Within HISS, V_O near the HfO2/Ge(001) interface (in a-HfO2 at a distance of 3.4 Å from interface 1, where the upper Ge(001) surface meets HfO2, at a position bonded to 3 Hf) (remark: one site in one model; includes a wider rearrangement of the stack; the defect moves or rebonds away from this site; a lower structure may be missing; the same calculation in HSE06 missed its lab check) is found to have a transition level above valence band of Ge (+2/0) of 0.72 eV.
H interstitial near the GeO2–Ge(001) interface (interface 2, 2.5 Å deep in Ge, 1 bonded O neighbours when charged +1, 1 bonded Ge when charged -1) was studied in r2SCAN meta-GGA (remark: one site in one model; a metastable level in HSE06; includes a wider rearrangement of the stack; not converged with the cell's size; its depth differs with its charge; the same calculation in HSE06 missed its lab check), where its transition level above valence band of Ge (+1/0) equals 0.20 eV.
an O vacancy with added F near the interface of Al2O3 on Ge(001) (0.4 Å into the amorphous Al2O3 from interface 1, the upper (001) face of Ge against Al2O3) was studied in r2SCAN meta-GGA (remark: one site in one model; a metastable level in HSE06; includes a wider rearrangement of the stack; the same calculation in HSE06 missed its lab check), where its transition level above valence band of Ge (+1/0) equals 0.21 eV.
Within TASK, a Ge DB (three Ge back bonds) with the DB atom replaced by N near the SiO2/Ge(001) interface (d_int = 1.0 Å (in Ge, from interface #2)) (remark: one site in one model; the same calculation in HSE06 missed its lab check) is found to have a transition level above valence band of Ge (0/-1) of 0.68 eV.